Computed values

We ran r2SCAN+rVV10 on Re4 cluster adsorbed on monolayer MoTe2 (most stable three-dimensional or standing geometry) and found that its d_min(Re-Re) in the cluster is 2.33 Å, its distance to the nearest surface Te atom is 2.55 Å, its cluster charge by Bader (QTAIM) partitioning is 0.19 e, its μ_spin(cluster), Hirshfeld is 0.0 μB and its binding energy of the cluster to the surface, relative to the free cluster in the same frozen geometry (positive if bound) is 6.35 eV.
When Re4/Ta(110) (lowest-energy flat-lying configuration) is calculated with r2SCAN+rVV10 (remark: the program warned about an electronic state), the d_min(Re-Re) in the cluster is 2.56 Å, the distance to the nearest surface Ta atom is 2.46 Å, the cluster charge by Bader (QTAIM) partitioning is -2.42 e, the μ_spin(cluster), Hirshfeld is 0.0 μB and the binding energy of the cluster to the surface, relative to the free cluster in the same frozen geometry (positive if bound) is 19.24 eV.
When a 4-atom Re cluster on the bare ZrN(100) surface (most stable three-dimensional or standing geometry) is calculated with r2SCAN+rVV10, the d_min(Re-Re) in the cluster is 2.40 Å, the distance to the nearest surface N atom is 1.99 Å, the cluster charge by Bader (QTAIM) partitioning is -1.28 e, the μ_spin(cluster), Hirshfeld is 3.3 μB and the binding energy of the cluster to the surface, relative to the free cluster in the same frozen geometry (positive if bound) is 11.99 eV.
We ran r2SCAN+rVV10 on Re6/Ag(111) (most stable three-dimensional or standing geometry) and found that its d_min(Re-Re) in the cluster is 2.39 Å, its distance to the nearest surface Ag atom is 2.68 Å, its cluster charge by Bader (QTAIM) partitioning is 0.55 e, its μ_spin(cluster), Hirshfeld is 0.6 μB and its binding energy of the cluster to the surface, relative to the free cluster in the same frozen geometry (positive if bound) is 7.46 eV.
We ran r2SCAN+rVV10 on a 6-atom Re cluster on the bare TaC(100) surface (lowest-energy flat-lying configuration) and found that its d_min(Re-Re) in the cluster is 2.40 Å, its distance to the nearest surface C atom is 1.97 Å, its cluster charge by Bader (QTAIM) partitioning is -0.13 e, its μ_spin(cluster), Hirshfeld is 0.0 μB and its binding energy of the cluster to the surface, relative to the free cluster in the same frozen geometry (positive if bound) is 20.15 eV.
We ran r2SCAN+rVV10 on Re4/Cu(111) (most stable three-dimensional or standing geometry) and found that its d_min(Re-Re) in the cluster is 2.27 Å, its distance to the nearest surface Cu atom is 2.45 Å, its cluster charge by Bader (QTAIM) partitioning is 0.35 e, its μ_spin(cluster), Hirshfeld is 0.5 μB and its binding energy of the cluster to the surface, relative to the free cluster in the same frozen geometry (positive if bound) is 8.17 eV.
We ran GGA-PBEsol on a 2-atom Re cluster on the bare RuAl(110) surface (lowest-energy flat-lying configuration) and found that its d_min(Re-Re) in the cluster is 2.46 Å, its distance to the nearest surface Ru atom is 2.39 Å, its cluster charge by Bader (QTAIM) partitioning is -0.50 e, its μ_spin(cluster), Hirshfeld is 0.0 μB and its binding energy of the cluster to the surface, relative to the free cluster in the same frozen geometry (positive if bound) is 10.76 eV.
When Re2 cluster adsorbed on monolayer MoS2 (lowest-energy flat-lying configuration) is calculated with r2SCAN+rVV10, the d_min(Re-Re) in the cluster is 2.13 Å, the distance to the nearest surface S atom is 2.29 Å, the cluster charge by Bader (QTAIM) partitioning is 0.76 e, the μ_spin(cluster), Hirshfeld is 0.3 μB and the binding energy of the cluster to the surface, relative to the free cluster in the same frozen geometry (positive if bound) is 2.41 eV.